First-principles data

Calculations on Mg_Pd (site 1 of 2) in D022 Pd3Ta (space group I4/mmm) (1 in 27) with DFT-PBEsol yield an energy of substitution of 0.68 eV.